Calculations on orthorhombic CaNaP in #62 with r²SCAN+rVV10 yield a mean atomic volume of 23 Å^3/atom. Calculations on rhombohedral LuCsO<sub>2</sub> in #160 with r²SCANh yield a mean atomic volume of 18 Å^3/atom.